{"compound": "InGaZnO4 quenched into the amorphous state at 3 K ps⁻¹", "system": "O atom (bonded to 2 In and 1 Ga; 1.79 Å from the defect) at an O vacancy holding two H (charge +2; as one H on metal and a hydroxyl; the missing O was bonded to 3 In and 1 Zn; nearest metals In at 2.1 Å, In at 2.1 Å, In at 2.6 Å, Zn at 2.7 Å and Ga at 3.2 Å)", "method": "LAK on r2SCAN geometries", "remark": "such values missed their lab check; a learned potential made the glass", "¹⁷O quadrupolar coupling constant C_Q [MHz]": 2.91}